Task: estimate the DD-PBE0 on HSE06 geometries result for S on N's site next to a vacancy of Al in wurtzite AlN in P63mc (charge -1, spin 1/2, about C1 symmetry, nucleus: N with 3 Al at 1.87 to 1.89 Å, with the most spin).
Answer: isotropic ¹⁴N hfcc 29.9 MHz, ¹⁴N anisotropic hyperfine constant b (A∥ = a + 2b) 37.6 MHz, quadrupolar coupling constant C_Q for nitrogen-14 5.40 MHz and Voronoi spin population of the atom 0.821 electrons